HSE06 run on Zn4Si4Bi6SbP (P1, no. 1) (remark: doubtful: it includes the strain energy of another functional's geometry) finished: formation energy referenced to the C2 phases of Zn2Si2Bi3Sb and Zn2Si2Bi3P = 7.997 meV/atom